{"formula": "calcium manganese fluoride CaMnF₆", "sg": "R3̄", "xc": "OFR2", "net spin moment [μB per atom]": 0.38}
{"formula": "Au₈In₂SnPbSb₄", "sg": "Cmmm", "xc": "SG4", "heat of formation [eV/atom]": -0.06}
{"formula": "hafnium tin telluride HfSn₂Te₆", "sg": "C2/m", "xc": "r2SCAN+D3(BJ)", "crystallographic density Dx [g/cm^3]": 6.766, "mean distance to the closest neighbouring atom [Å]": 2.900, "cell length a [Å]": 15.04, "lattice parameter b [Å]": 4.002, "c-axis length [Å]": 9.904, "angle between the a and c axes of the conventional cell [°]": 103.5}
{"formula": "C₂₀H₁₀N₂", "sg": "P1̄", "case": "at p = 6 GPa", "xc": "PET-OMAD-S+D3(BJ) (machine-learned potential)", "min. optical phonon freq. at Γ (imag. as negative) [cm^-1]": 66.99}
{"formula": "C11b MoGe₂", "case": "-1.2% (100) biaxial strain", "xc": "WC", "density of states within about 0.2 eV of the Fermi energy [states/eV per atom]": 0.221, "mean Fermi velocity ⟨vF⟩ [10⁵ m/s]": 4.007, "energy relative to the unstrained structure [meV/atom]": 4.895, "direction-averaged in-plane stress σip (positive for tension) [GPa]": -4.640}
{"formula": "intermetallic Ag₅Al₂", "sg": "I4/mmm", "case": "at p = 5 GPa", "xc": "GGA-PBEsol", "density of states within about 0.2 eV of the Fermi energy [states/eV per atom]": 0.226}
{"formula": "4H-SiC", "case": "+1.5% shear deformation between [11̄00] and [112̄0]", "xc": "HSE06 hybrid DFT", "mean distance to the closest neighbouring atom [Å]": 1.875, "minimum first-shell distance around Si [Å]": 1.874, "longest center-to-vertex distance in the Si coordination polyhedron [Å]": 1.890}
{"formula": "ordered Mg₀.₅Hg₀.₅MnTe₂", "sg": "R3m", "xc": "MACE-MPA-0 (machine-learned potential)", "remark": "not the ground state", "bulk modulus B0 [GPa]": 40}